Calculated properties

Ge1 Ni1 S1 (space group Pmn2$_1$) by DFT-r2SCAN => volume 15.2 Å³ per atom
intermetallic PtCu$_4$Al$_2$ (space group R$\bar{3}$m) by DFT-r2SCAN => magnetic moment 0.00 μB per atom
lithium tungsten hydride (LiWH$_4$) (space group I4$_1$/amd), element: H by PET-MAD, harmonic, on a structure that the potential relaxed and DFT didn't => lowest optical phonon at Γ (negative if imaginary) by a learned potential 131 cm⁻¹, highest phonon at Γ without the LO shift by a learned potential 1702 cm⁻¹, lowest phonon among the waves that double the cell (negative if imaginary) by a learned potential 85 cm⁻¹, most imaginary phonon (negative, or 0 if there is none) by a learned potential 0 cm⁻¹, top of the phonon spectrum by a learned potential 1702 cm⁻¹, mean phonon frequency by a learned potential 898 cm⁻¹
O7 P2 Te1 (space group P2$_1$) by r2SCAN+rVV10 => magnetic moment 0.00 μB per atom